r2SCAN on r2SCAN+rVV10 geometries gives a surface Cu atom (bonded to 8 Cu, and to O of the adsorbate; 0.1 Å above the adsorbate-free surface's top heavy atom; one of 4 alike) beside intact adsorbed O3 on adsorbate-free Cu (100) facet (surface concentration Γ = 0.99 nm⁻²) (remark: at best metastable, as a reacted form is lower) a net Bader charge of the copper atom in the ground state of 0.23 e and a Bader atomic charge q(Cu) in the core-hole final state, hole charge counted of 0.71 e.
HSE06 gives vanadium on the Mg site in periclase (MgO) (total magnetic moment 2 μB for q = +1 and 3 μB for q = 0) (remark: such barriers missed their lab check, and real ones can be far lower) a classical barrier to electron trapping by the defect in charge state +1, from configuration-coordinate curves of 0.46 eV, an activation barrier for capture of an electron at charge +1, Marcus model of 0.47 eV, a classical hole-capture energy barrier from the crossing of the configuration-coordinate curves, initial charge 0 of 1.27 eV and a hole capture barrier from Marcus theory (initial charge state 0) of 1.15 eV.
RPBE on r2SCAN geometries predicts that Hf_i in amorphous Ta50C25N25 (atom relaxed after insertion at the largest voids, unweighted mean over sites) (remark: not checked against measurements; a learned potential made the glass) has a solution energy referenced to bulk Hf of -0.87 eV.
HSE06-D3(BJ)//r2SCAN+rVV10 with a ωB97M-V cluster correction predicts that the etch step (*Ge)GeF3 + H(g) → *Ge• + GeHF3(g) (H• breaking the last Ge-Ge back bond; once the site has reacted with 2 F2) on Ge(110), with one F on each top Ge atom (1.36 nm² cell) (remark: not checked against measurements; other bonds change too) has a ΔE_rxn (separated reactants → separated products) of -1.85 eV, an energy of the adsorbed product state with respect to the separated reactants of -2.40 eV and a reaction energy of the product desorption step of 0.55 eV.
r2SCAN with half a core hole predicts that an O atom (neighbours In at 2.09 Å (which has 6 O), In at 2.11 Å (6 O), In at 2.19 Å (5 O); 3.45 Å from the defect) at an O vacancy (charge 0; the missing O was bonded to 4 In; nearest metals In at 2.1 Å, In at 2.2 Å, In at 2.6 Å, In at 2.7 Å and Zn at 3.3 Å) in amorphous indium zinc oxide with an atomic In:Zn ratio of 5:1 (broadened by 1 eV, energy scale aligned to the experimental peak of ZnO) (remark: such values missed their lab check; a learned potential made the glass; the structure isn't a minimum in HSE06) has a photon energy at which the O K-edge absorption cross section first reaches 0.25 Mb of 530.14 eV, a center of mass of the O K-edge XAS spectrum between 528 and 548 eV of 538.22 eV, an E_peak (O K-edge XAS, peak 1 of 3) of 532.8 eV, a position of the 2nd of 3 oxygen K-edge absorption peaks of 535.8 eV and an O K-edge absorption peak energy (3rd of 3 peaks) of 539.2 eV.
r2SCAN+rVV10 predicts that the etch step HCl(g) → Cl (on 1 In) + H (on 1 As) (HCl splitting its H-Cl bond, starting over In and As) on clean In0.5Ga0.5As(110) surface (A_cell = 1.46 nm²) (remark: not checked against measurements; no saddle was found; the alloy is an ordered stand-in; the barrier from the intact adsorbed state is unknown) has an E_a from the start of the path of 0.00 eV.
LAK on r2SCAN geometries gives an O atom (bonded to 2 In and 2 Ga; 3.36 Å from the defect) at an O vacancy (charge 0; the missing O was bonded to 1 In, 1 Ga and 2 Zn; nearest metals Ga at 1.3 Å, Zn at 1.8 Å, Zn at 1.9 Å, In at 2.4 Å and In at 3.3 Å) in amorphous In-Ga-Zn-O (In:Ga:Zn = 2:3:1) (remark: such values missed their lab check; a learned potential made the glass; the sign means little, as η is near 1) an electric quadrupole coupling constant C_Q of the O-17 nucleus of 2.17 MHz.
r2SCAN+rVV10 gives monoclinic (P21/c) Hf0.5Zr0.5O2 with Sr on 3.12% of the cation sites and W on 3.12% of the cation sites (stress-free, one quasi-random Hf15Zr15SrWO64 cell) (remark: not checked against measurements) a shortest edge length of the pseudo-cubic unit cell of 5.121 angstrom, a median of the three pseudocubic lattice parameters of 5.220 angstrom and a longest pseudocubic axis of 5.267 angstrom.
RPBE//r2SCAN+rVV10 predicts that the reaction AlCl3* + THF(g) → AlCl3(THF)* at a top Al atom (originally bonded to 3 O) on bare α-Al2O3(0001) (1.37 nm² cell) (remark: not checked against measurements; a state may be metastable) has a reaction energy for uptake of the ligand of 2.23 eV.
HSE06 gives interstitial oxygen near the SiO2-on-Si0.75Ge0.25(001) interface, Si0.75Ge0.25 strained to Si (d = 1.7 Å from interface 1 into Si0.75Ge0.25, q = +2: 3 Si neighbours, q = 0: 2 Si neighbours) (remark: one site in one model; a metastable level; its rebonding leaves an atom further out short of a bond; this method missed its lab check; includes rebonding) a total mass-weighted displacement, +2/+1 of 9.2 amu^½ Å.
ωB97M-V//ωB97X-D3(BJ) gives gaseous AsH2(hmds) (name: (bis(trimethylsilyl)amino)arsine) a N 2p character of the orbital vacated on vertical ionization of 62 %, a C 2p character of the orbital vacated on vertical ionization of 20 %, a H 1s character of the orbital vacated on vertical ionization of 9 % and a root-mean-square (RMS) radius of the orbital from which the electron is removed in vertical ionization of 2.0 angstrom.
G0W0@ωB97X-D3(BJ)//ωB97X-D3(BJ) gives gaseous GaMe2(acac) (name: (acetylacetonato)dimethylgallium) an ionisation energy of occupied level 1, counted from the highest, degenerate levels grouped of 8.7 eV.
HSE06+D3(BJ) predicts that interstitial H near the interface of amorphous HfO2 on monolayer WS2 (0.4 Å into the monolayer WS2 from interface 1, bonded to 1 O at charge +1, bonded to 1 Hf at charge -1) (remark: one site in one model; one charge is only metastable; this method missed its lab check; includes rebonding) has a frozen-geometry 0 → +1 transition level above the valence-band top of monolayer WS2 of 0.79 eV, a Franck-Condon relaxation energy in charge state +1 after the vertical transition from 0 of 3.18 eV and a total mass-weighted displacement, +1/0 of 5.3 amu^½ Å.
harmonic transition-state theory on rev-vdW-DF2 gives the reaction SiH3Cl* → SiH2Cl* + H* on Co/Si-terminated CoSi(100) precovered with 1.9 (EtCp) per nm² (1.56 nm² cell) (remark: this method missed its lab check on clean surfaces' barriers) a log₁₀(k_−1/s⁻¹), reverse step, per site with θ = 1 for each reacting adsorbate, T = 300 °C of 8.8 and a log10(s_r) at 300 °C, with s_r the reactive sticking coefficient without blocking by the layer of 0.0.
r2SCAN+rVV10 predicts that the band of the torsion of OH bonded to Ga (mixed with the skeletal bend at Mo bonded to Cl and three O; the 3rd highest in wavenumber of 3 such; one mode per cell) at the reacting site after the step O-H* + MoO2Cl2 → O-MoO2Cl* + HCl on (110) face of GaAs whose topmost Ga atoms each carry one OH and whose topmost As atoms each carry one H (1.4 nm² per periodic cell) (remark: not checked against measurements; the product may have lower forms; less sure, as it couples to atoms that were held) has an I_IR per cell (E ⊥ surface) of 0.3 km/mol.
r2SCAN+rVV10 predicts that Si adatom on a freestanding WSi2N4 monolayer (remark: not checked against measurements) has a binding energy of the free neutral atom to the sheet (positive if bound) of 0.80 eV.
r²SCAN predicts that interstitial H near the interface of orthorhombic HfO2(100) on amorphous Al2O3 (3.5 Å into the amorphous Al2O3 from interface 1, bonded to 1 O at charge +1, bonded to 2 Al at charge -1) (remark: one site in one model; its depth differs with its charge; the same calculation in HSE06 missed its lab check) has a trap level E_t(+1/-1) referenced to E_V of orthorhombic HfO2 of 3.26 eV.
PBE0-D3(BJ)//ωB97X-D3(BJ) gives the gas-phase proton-transfer reaction Ru(NH2)2Cl2 + NH3 → Ru(NH2)3Cl + HCl (remark: the same calculation in ωB97M-V missed its lab check on transition metals' reaction enthalpies) a molar reaction enthalpy Δ_rH at T = 298 K of 46.2 kJ/mol.
r²SCAN predicts that Zn2SnO4 (P4122) with 12.5% of the Zn sites occupied by Ce (3.1×10²¹ cm⁻³) (charge-neutral periodic doping, site bonded to 4 oxygen atoms, cell fixed to the undoped r2SCAN lattice, no spin-orbit interaction) (remark: not checked against measurements) has a ΔE_V on doping (host-core aligned) of -0.113 eV, an unfolded spectral weight of the valence band maximum of 85 %, a projection of the VBM state onto Ce of 0.6 %, a VBM spin splitting (minority − majority) of 0.000 eV, a ΔE_C on doping (host-core aligned) of 0.064 eV and a spectral weight retained by the conduction band edge of 84 %.
RPBE//r2SCAN+rVV10 gives the removal of one surface atom as SrF2(g) on initially clean TiO2-ended tetragonal SrTiO3(001) slab in which 5.0 O nm⁻² have each been replaced by 2 F (1.21 nm² slab cell) (remark: not checked against measurements; a rebuilt layer, which a real surface needn't reach; an upper bound; the slab may be too thin) a ΔE_removal at the most favorable site found, with any ligands drawn from the surface of 3.97 eV.
r2SCAN+rVV10 predicts that a shorted capacitor of wurtzite Al0.67Sc0.33N (0001) between Pt(111) electrodes (8 cation planes thick, ordered alloy with zigzag chains of the rarer cation, fcc Pt strained to fit the film, abrupt single-domain model, with Hf in place of all the outermost cations at its top interface, at the top electrode) (remark: this method missed its lab check; includes any change in the interface's bonding) has a ΔΦ_B for electrons (P away from electrode − P toward electrode) of 1.52 eV and an effective interfacial screening length of 0.068 angstrom.
r2SCAN ΔSCF gives the C-Ti pair (C_{O}–Ti_{Hf}) in ZrHfO4 [Pc] (polar orthorhombic phase, Hf and Zr in alternate (001) planes, charge +2, on the O site with 2 Hf at 2.04 to 2.13 Å and 1 Zr at 2.17 Å, atom: O with 1 C at 1.46 Å, 1 Ti at 2.03 Å, 1 Zr at 2.35 Å and 1 Hf at 2.64 Å, 1.5 Å from the defect) (remark: such values missed their lab check) an O 1s core-level shift relative to the same site in the perfect crystal of 1.76 eV, an O 1s core-level binding energy shift relative to the average over O sites in the perfect crystal of 1.54 eV, an O 1s BE shift due to initial-state effects, relative to the same lattice site in the pristine bulk of 1.84 eV and a final-state relaxation contribution to the O 1s BE shift from the perfect-lattice value at the same site of -0.08 eV.
HSE06 ΔSCF gives a Ga atom (bonded to 4 N at 1.85 to 1.98 Å; 3.1 Å from the defect's centre; 4.2 Å into the GaN from the interface at the N face (000-1) of GaN) at a Ga vacancy (charge -2; spin moment 1 μB; 4.2 Å into the GaN from the interface at the N face (000-1) of GaN) in a stack of Al2O3/GaN(0001) (remark: atoms' shifts narrowly missed their lab check; one small model of the interface; the glass has partly ordered; the mean of any spin-split line) a defect-induced shift in the Ga 2p binding energy of the same atom of -1.12 eV.
LC-ωPBE-D3(BJ)/SMD//B3LYP-D4 predicts that the rupture of the Hf–N bond of HfF3-NHHf(OH)3 (a molecular model of the oxidised surface of hafnium nitride) by the HF2⁻ anion in water (3 additional explicit H₂O, etchant at 1 mol L⁻¹, path starting with binding of the new group at the metal center) (remark: this method missed its lab check; the metal has fewer neighbors than in many solids, so may react far more easily than its film; the metal may hold too few waters; ωB97M-V's barriers on metals are below measured ones; forms with a further bridge, which can be much lower, were left out) has a Gibbs free energy barrier at 25 °C (largest rise from the reactants or any preceding minimum) of 72.3 kJ/mol and a log10 of the reaction rate per bond in 1/s from the Eyring equation at 25 °C with 1 M etchant of 0.1.